Calculated properties

compound; symmetry; case; functional; result
PtAu2NiSi4; Pm; -; PBE; density of electronic states g(E) within roughly 0.2 eV on either side of the Fermi level 0.290 states/eV per atom
monoclinic ordered NiGe0.5Si0.5; #4; under biaxial strain of +2% in the (001) plane; PBEsol; "density of electronic states g(E) within roughly 0.2 eV on either side of the Fermi level 0.374 states/eV per atom; strain energy 4.607 meV per atom; mean biaxial stress (tension positive) 3.051 GPa"